Simulation summary

We ran r2SCAN on Au-site Cu in InAu2 [I4/mmm] (1-in-18 replacement) and found that its lattice constant a is 3.710 Å, its lattice constant c is 8.397 Å, its mean distance from the doped site to its 10 nearest neighbours is 2.870 Å and its change in volume per atom is -0.928 %. When the (0 1 0) RbBr2Cl surface [Cm] (slab thickness = 7.7 Å) is calculated with PBEsol, the surface energy is 0.12 J/m2. We ran HSE06 on the (11-20) Mo3V2Nb4 surface [P-3m1] (slab thickness = 9.0 Å) and found that its work function is 4.61 eV. When the (11-20) surface of CoAg [P3m1] (6.7 Å film) is calculated with HSE12 (remark: doubtful: the cells may be in different spin or electronic states, so their differences needn't come from the stated change), the density of states within about 0.2 eV of the Fermi level is 0.195 states/eV per atom, the spin polarisation near the Fermi level is 6.45 % and the largest spin moment on one atom is 2.274 μB.